Simulation summary

wurtzite GaN (P63mc), Fe on Ga's site next to a vacancy of Ga, charge -3, spin 5/2, about C1 symmetry, nucleus: Ga with 4 N at 1.86 to 1.98 Å, 3.13 Å from the atom with the most spin / HSE06 hybrid DFT / quadrupole coupling eQVzz/h of ⁶⁹Ga -26.2 MHz / field-gradient asymmetry η 0.27 / net spin on the atom (in its Voronoi cell) 0.021 electrons / net s spin on the atom (in its PAW sphere) 0.005 electrons / net p spin on the atom (in its PAW sphere) 0.009 electrons / net d spin on the atom (in its PAW sphere) 0.008 electrons